DFT results

* SrTm2O4 (Pnma): r²SCAN incompressibility 135 GPa
* Cs3BaSr2Br9 (P-3m1, No. 164): r²SCAN+rVV10 average volume per atom 43.7 A^3/atom
* Zr3AsN (Cmcm, No. 63): r²SCAN formation energy -1.45 eV per atom
* Sr2PdPtN (P4/mmm, No. 123): r²SCAN average volume per atom 21.9 A^3/atom
* Y2CrVO8 (F222, No. 22): r²SCAN+U site-projected magnetic moment of Cr 0.78 μB
* La2Pd4Ga3Sn (P-4m2, No. 115): r²SCAN reflectivity (450 nm) 41 %, reflectivity (550 nm) 60 %, reflectivity (633 nm) 69 %, reflectivity (650 nm) 69 %
* Au4InBi (F-43m, No. 216): r²SCAN Im ε_inter at ħω = 0.5 eV 99, Im ε_inter at ħω = 0.75 eV 64, Im ε_inter at ħω = 1 eV 41, Im ε_inter at ħω = 1.25 eV 23, Im ε_inter at ħω = 1.5 eV 18, Im ε_inter at ħω = 2 eV 15
* Fe2Ni9Rh (P4/mmm, No. 123): r²SCAN Fermi-level density of states 0.89 per eV per atom